First-principles data

At the r2SCAN meta-GGA level, Cu$_{2}$Mg$_{2}$CaSi$_{2}$ (R$\bar{3}$m) shows a formation energy per atom of -0.33 eV/atom. At the r2SCAN meta-GGA level, CmCuZnAs$_{2}$ (P3m1) shows a formation energy per atom of -0.75 eV/atom. According to r2SCAN meta-GGA, Bi3ScTi3O12 (Pc) has a formation energy per atom of -2.61 eV/atom. According to r2SCAN meta-GGA, Na2SnO3 (C2/m) has a formation energy per atom of -1.93 eV/atom. As measured, Na2SnO3 (phase not stated) has a formation enthalpy of -276 kcal/mol (298 K). According to r2SCAN meta-GGA, MgY$_{2}$La (P4/mmm) has a formation energy per atom of -0.04 eV/atom. At the r2SCAN meta-GGA level, Pt$_{2}$NiTi$_{3}$ (Cmmm) shows a formation energy per atom of -0.78 eV/atom. According to r2SCAN meta-GGA, HfRh6Ge3P (P-6m2) has a formation energy per atom of -0.70 eV/atom. According to r2SCAN+rVV10, C$_{12}$H$_{12}$FNO$_{3}$ (P$\bar{1}$) has a formation energy per atom of -0.31 eV/atom.